{"formula": "ZrTiAs2Te2 (100) surface", "sg": "Imm2", "case": "3.6 Å thick", "xc": "r²SCAN", "ionization potential (IP) [eV]": 4.58}
{"formula": "LaRuIrP2", "sg": "I-4m2", "xc": "r²SCAN", "DOS within ~0.4 eV of E_F [states/eV per atom]": 0.436}
{"formula": "RhCoCu2Al6", "sg": "P3m1", "xc": "GGA-PBEsol", "DOS within ~0.2 eV of E_F [states/eV per atom]": 0.316, "G_VRH [GPa]": 79.50, "VRH-averaged elastic modulus E [GPa]": 198.4, "elastic stiffness c11 [GPa]": 237.2, "elastic stiffness c12 [GPa]": 91.70, "elastic stiffness c13 [GPa]": 63.35}
{"formula": "V", "sg": "Im-3m", "case": "Sc substituting for V, 1 in 32", "xc": "HSE", "DOS within ~0.4 eV of E_F [states/eV per atom]": 1.059}
{"formula": "Nb8V2Mo (110) surface", "sg": "C2/m", "case": "8.7 Å thick", "xc": "r²SCAN", "E_surf [J m-2]": 2.56}
{"formula": "beta-MoB (100) surface", "sg": "Cmcm", "case": "4.7 Å thick", "xc": "vdW-DF3-opt2", "remark": "doubtful: it includes the strain energy of another functional's geometry", "E_surf [J m-2]": 4.05}
{"formula": "YScCu (110) surface", "sg": "I4mm", "case": "9.4 Å thick", "xc": "GGA-PBEsol", "DOS within ~0.2 eV of E_F [states/eV per atom]": 1.234}
{"formula": "HfZr3Sb2As2", "sg": "P3m1", "case": "point defect Zn_As (next to 6 Zr), sublattice concentration 1/8", "xc": "OFR2", "remark": "doubtful: it includes the strain energy of another functional's geometry", "substitutional energy [eV]": 2.68}
{"formula": "BaSn5Te6", "sg": "C2/m", "case": "neutral Te vacancy (site 2 of 2), 36-atom cell, from the pure elements", "xc": "GGA-PBEsol", "remark": "doubtful", "E_f [eV]": 1.92}
{"formula": "VMo2NbSe8", "sg": "P-6m2", "case": "point defect As_Se (site 4 of 4), sublattice concentration 1/24", "xc": "MACE-MPA-0 (machine-learned potential)", "remark": "doubtful: it includes the strain energy of another functional's geometry", "substitutional energy [eV]": 1.46}
{"formula": "CsNa2TaSeS3", "sg": "Cm", "xc": "GGA-PBEsol", "static k value": 8.0}
{"formula": "Co4Pt3", "sg": "I4/mmm", "xc": "EAM (force field)", "elastic stiffness c44 [GPa]": 98.47, "Hill-averaged Poisson ratio": 0.365, "polycrystalline longitudinal elastic wave velocity v_l [km/s]": 4.331, "shear sound speed (polycrystalline) [km/s]": 1.998, "Debye temperature derived from elastic moduli [K]": 287.9}
{"formula": "Ca2BiF", "sg": "P4/nmm", "xc": "GGA-PBEsol", "remark": "without LO-TO splitting", "highest phonon wavenumber at q = 0 (without LO–TO splitting) [cm⁻¹]": 288}
{"formula": "NiZn2Al6", "sg": "P-62m", "xc": "r²SCAN+rVV10", "DOS within ~0.2 eV of E_F [states/eV per atom]": 0.277}
{"formula": "NiAu4Cu3Sn4", "sg": "Pmmm", "xc": "GGA-PBEsol", "DOS within ~0.4 eV of E_F [states/eV per atom]": 0.376}
{"formula": "TaW2S6", "sg": "Cm", "case": "point defect Vac_S× (site 4 of 6), 27 atoms per supercell, pure elements as reference", "xc": "rVV10", "E_f [eV]": 3.23}
{"formula": "RbK2Cu3As2", "sg": "R-3m", "case": "Bi substituting for As, 1 in 8", "xc": "HSE", "calculated max. energy gap near E_F [eV]": 1.799, "calculated HOMO-LUMO energy gap ΔE_HL [eV]": 1.799}
{"formula": "fcc Ir (311) surface", "case": "13.9 Å thick", "xc": "DFT-LDA", "remark": "doubtful: it includes the strain energy of another functional's geometry", "E_surf [J m-2]": 3.50}
{"formula": "Mg5Rh6Sn (010) surface", "sg": "Cmmm", "case": "13.1 Å thick", "xc": "HSE", "electron work function [eV]": 4.28}
{"formula": "TiCr2", "sg": "Fd-3m", "case": "Nb substituting for Ti, 1 in 8", "xc": "HSE", "DOS within ~0.4 eV of E_F [states/eV per atom]": 0.383}
{"formula": "La3Ni2Ge2 (100) surface", "sg": "Immm", "case": "6.4 Å thick", "xc": "r²SCAN", "electron work function [eV]": 2.94}
{"formula": "Cs2LuAgCl6", "sg": "Fm-3m", "case": "point defect Vac_Cs×, simulation box of 40 atoms", "xc": "optB88-vdW", "total spin magnetic moment of the cell [Bohr magnetons]": 0.934, "maximum site-projected spin moment [Bohr magnetons]": 0.095}
{"formula": "Ti2NbGe6 (001) surface", "sg": "C222", "case": "20.2 Å thick", "xc": "vdW-DF2", "DOS within ~0.2 eV of E_F [states/eV per atom]": 0.575}
{"formula": "CrCo (001) surface", "sg": "Pmma", "case": "12.9 Å thick", "xc": "r²SCAN-L", "DOS within ~0.2 eV of E_F [states/eV per atom]": 1.182}
{"formula": "Mg3Sn5O8", "sg": "Pm", "xc": "DD-r²SCANH", "calculated max. energy gap near E_F [eV]": 1.635, "calculated HOMO-LUMO energy gap ΔE_HL [eV]": 1.635}
{"formula": "FeCoNi4S8", "sg": "I-4m2", "case": "Bi substituting for S (next to 1 Co and 3 Ni), 1 in 16", "xc": "DFT-LDA", "remark": "doubtful: it includes the strain energy of another functional's geometry", "substitutional energy [eV]": 1.77}
{"formula": "Zr2V3Ru (10-10) surface", "sg": "P63/mmc", "case": "4.5 Å thick", "xc": "GGA-PBEsol", "E_surf [J m-2]": 2.48}
{"formula": "V5Mo4Rh (110) surface", "sg": "P4/mmm", "case": "6.4 Å thick", "xc": "HSE", "remark": "doubtful: it includes the strain energy of another functional's geometry", "E_surf [J m-2]": 3.05}
{"formula": "Ti5Ge2Si", "sg": "Fmmm", "case": "point defect Ti_Ge×, simulation box of 32 atoms", "xc": "DFT-LDA", "DOS within ~0.4 eV of E_F [states/eV per atom]": 1.020}
{"formula": "V3WRh8", "sg": "C2/m", "xc": "PBEsol+DMFT", "largest persistent d-electron local moment in the paramagnet [Bohr magnetons]": 0.323, "highest instantaneous on-site magnetic moment of the d electrons [Bohr magnetons]": 1.855, "quasiparticle mass enhancement": 1.228}
{"formula": "CoAl6Ge2 (10-10) surface", "sg": "P-62m", "case": "17.2 Å thick", "xc": "SOGGA", "calculated E_gap [eV]": 0.00}
{"formula": "Fe4Zn3", "case": "(001) film, about 10 Å thick ({100} on the underlying cubic axes), with In for the outermost Zn", "xc": "DFT-LDA", "net magnetization [μB per atom]": 1.14}